Be2Cd3Te5 [I-4m2] by PBEsol → volume 28.9 Å³/atom